Task: estimate the transition-state theory on rev-vdW-DF2//r2SCAN+rVV10 result for H2 adsorbed on amorphous Si3N4 (4.3 NH2 and 4.3 NH per nm²) with MoF6 chemisorbed at a surface N-H site as N-MoF5* after loss of HF (1.16 nm² supercell) (remark: not checked against measurements; one patch of a glass that a learned potential made; the precursor's own reaction is doubtful; the slab has a lower form).
Answer: log10 of the rate constant of molecular desorption in s⁻¹ (150 °C) 12.6, log10 of the rate constant of molecular desorption in s⁻¹ (250 °C) 12.6, log10 of the rate constant of molecular desorption in s⁻¹ (350 °C) 12.6 and log10 of the rate constant of molecular desorption in s⁻¹ (450 °C) 12.6

Q: What does transition-state theory on r2SCAN+rVV10 give for (cyclopentadienyl)tris(dimethylamido)hafnium adsorbed on a full inhibitor layer of butylphosphonic acid (bound by BuPO3H2 + OH* → PC4H10O3* + H2O; 3.4 per nm²) on a-SiO2 with a surface OH coverage of 4.1 per nm² (1.45 nm² supercell) (remark: not checked against measurements; one patch of a glass that a learned potential made; the slab has a lower form; with estimated vibrations)?
A: The log10 of the rate constant of molecular desorption in s⁻¹ (150 °C) is 12.1.

Q: What does transition-state theory on rev-vdW-DF2//r2SCAN+rVV10 give for methoxo(methyl)bis(methylcyclopentadienyl)hafnium adsorbed on a full inhibitor layer of acetylacetone (enol) (bound by Hacac + OH* → C5H7O2* + H2O; 3.3 per nm²) on a-HfO2 with a surface OH coverage of 6.7 per nm² (1.19 nm² supercell) (remark: not checked against measurements; one patch of a glass that a learned potential made; with estimated vibrations)?
A: The log10 of the rate constant of molecular desorption in s⁻¹ (150 °C) is 12.1.

Q: What does transition-state theory on r2SCAN+rVV10 give for bis(ethylcyclopentadienyl)ruthenium adsorbed on a full inhibitor layer of ethanol (bound by EtOH + OH* → C2H5O* + H2O; 5.6 per nm²) on Cu2O(100) with 5.6 bridging OH per nm² (a model of copper's native oxide) (1.43 nm² cell) (remark: not checked against measurements; with estimated vibrations)?
A: The log10 of the rate constant of molecular desorption in s⁻¹ (150 °C) is 12.9.

Q: What does transition-state theory on rev-vdW-DF2//r2SCAN+rVV10 give for tetrakis(dimethylamido)hafnium adsorbed on a full inhibitor layer of iodoethane (bound by EtI → C2H4* + I* + ½ H2; 2.7 per nm²) on bare W(110) (1.48 nm² cell) (remark: not checked against measurements; with estimated vibrations)?
A: The log10 of the rate constant of molecular desorption in s⁻¹ (150 °C) is 12.4.

Task: estimate the transition-state theory on HSE06-D3(BJ)//r2SCAN+rVV10 result for SiH4 adsorbed on Si(110), with one H on each top Si atom (1.25 nm² cell) (remark: not checked against measurements).
Answer: log10 of the rate constant of molecular desorption in s⁻¹ (150 °C) 12.2, log10 of the rate constant of molecular desorption in s⁻¹ (250 °C) 12.4, log10 of the rate constant of molecular desorption in s⁻¹ (350 °C) 12.6 and log10 of the rate constant of molecular desorption in s⁻¹ (450 °C) 12.7

Q: What does transition-state theory on rev-vdW-DF2//r2SCAN+rVV10 give for MoO2Cl2 adsorbed on a full inhibitor layer of butanethiol (bound by BuSH → C4H9S* + ½ H2; 6.1 per nm²) on Cu(111) (clean surface) (1.48 nm² supercell) (remark: not checked against measurements; with estimated vibrations)?
A: The log10 of the rate constant of molecular desorption in s⁻¹ (250 °C) is 12.9.

Task: estimate the transition-state theory on optB88-vdW//r2SCAN+rVV10 result for (2,4-dimethylpentadienyl)(ethylcyclopentadienyl)ruthenium adsorbed on a full inhibitor layer of acetic acid (bound by AcOH → C2H3O2* + ½ H2; 5.6 per nm²) on clean TiN(100) surface (1.78 nm² supercell) (remark: not checked against measurements; its electronic state is in doubt; with estimated vibrations).
Answer: log10 of the rate constant of molecular desorption in s⁻¹ (150 °C) 11.3 and log10 of the rate constant of molecular desorption in s⁻¹ (250 °C) 12.8

Q: What does transition-state theory on optB88-vdW//r2SCAN+rVV10 give for tricarbonyl(1,3-cyclohexadiene)ruthenium adsorbed on a full inhibitor layer of (dimethylamino)trimethylsilane (bound by SiMe3(NMe2) → SiC5H14N* + ½ H2; 1.9 per nm²) on bare Ru(0001) (1.57 nm² cell) (remark: not checked against measurements; it binds more strongly between the inhibitors; with estimated vibrations)?
A: The log10 of the rate constant of molecular desorption in s⁻¹ (150 °C) is 12.2.

Q: What does transition-state theory on HSE06-D3(BJ)//r2SCAN+rVV10 give for MoCl5 adsorbed on a full inhibitor layer of 1-octanethiol (bound by OctSH + OH* → C8H17S* + H2O; 4.5 per nm²) on a-Al2O3 with a surface OH coverage of 7.2 per nm² (1.11 nm² supercell) (remark: not checked against measurements; its electronic state is in doubt; one patch of a glass that a learned potential made; the slab has a lower form; with estimated vibrations)?
A: The log10 of the rate constant of molecular desorption in s⁻¹ (250 °C) is 12.7.

Q: What does transition-state theory on rev-vdW-DF2//r2SCAN+rVV10 give for MoO2Cl2 adsorbed on a full inhibitor layer of butanethiol (bound by BuSH → C4H9S* + ½ H2; 5.4 per nm²) on bare Pt(111) (1.67 nm² cell) (remark: not checked against measurements; with estimated vibrations)?
A: The log10 of the rate constant of molecular desorption in s⁻¹ (250 °C) is 12.9.

Q: What does transition-state theory on optB88-vdW//r2SCAN+rVV10 give for H2 adsorbed on a full inhibitor layer of acetylacetone (enol) (bound by Hacac + OH* → C5H7O2* + H2O; 2.8 per nm²) on wurtzite-structure (B4) CoO(0001) with 5.7 bridging OH per nm², standing in for the native oxide of cobalt (1.40 nm² supercell) (remark: r2SCAN+rVV10 missed its lab check on layers' densities and losses; this method nearly closes the oxide's gap)?
A: The log10 of the rate constant of molecular desorption in s⁻¹ (150 °C) is 12.9, the log10 of the rate constant of molecular desorption in s⁻¹ (250 °C) is 13.0, the log10 of the rate constant of molecular desorption in s⁻¹ (350 °C) is 13.1 and the log10 of the rate constant of molecular desorption in s⁻¹ (450 °C) is 13.1.

Task: estimate the transition-state theory on ωB97M-V//r2SCAN+rVV10 result for bis(ethylcyclopentadienyl)ruthenium adsorbed on a full inhibitor layer of (dimethylamino)trimethylsilane (bound by SiMe3(NMe2) + H* → SiC3H9* + C2H7N; 3.0 per nm²) on hydroxylated ZrO2(-111) in the monoclinic phase, with 4.5 bridging OH/nm² (1.33 nm² supercell) (remark: not checked against measurements; with estimated vibrations).
Answer: log10 of the rate constant of molecular desorption in s⁻¹ (150 °C) 11.3 and log10 of the rate constant of molecular desorption in s⁻¹ (250 °C) 12.7

Q: What does transition-state theory on r2SCAN+rVV10 give for GeH4 adsorbed on Si0.5Ge0.5(100)-(2×1):H (1 H per dimer atom) (1.22 nm² supercell) (remark: not checked against measurements; one random arrangement of the alloy)?
A: The log10 of the rate constant of molecular desorption in s⁻¹ (150 °C) is 12.8.

Q: What does transition-state theory on rev-vdW-DF2//r2SCAN+rVV10 give for MoO2Cl2 adsorbed on a full inhibitor layer of ethanol (bound by EtOH + OH* → C2H5O* + H2O; 4.7 per nm²) on amorphous Ta2O5 with 4.7 OH per nm² (1.27 nm² cell) (remark: not checked against measurements; one patch of a glass that a learned potential made; the slab has a lower form; with estimated vibrations)?
A: The log10 of the rate constant of molecular desorption in s⁻¹ (250 °C) is 12.6.